Computed values

Calculations on vanadium phosphide (I4$_{1}$md, No. 109) with PBEsol yield a lattice constant a of 3.136 Å, a lattice constant c of 10.46 Å, a density of 5.287 g/cm³ and a mean distance to the nearest neighbour of 2.360 Å. When VP (P63/mmc) is measured, the density is 5 g/cm³ (specific gravity).
Calculations on CaAuSb (P6$_{3}$mc, No. 186) (uniaxially strained by -1.2% along [1$\bar{1}$00]) with GAM (remark: doubtful: this method may have relaxed the cell to another structure than the given one) yield a density of states within about 0.2 eV of the Fermi level of 0.110 states/eV per atom, an energy relative to the unstrained cell of 0.682 meV/atom and a uniaxial stress, positive in tension of -0.691 GPa.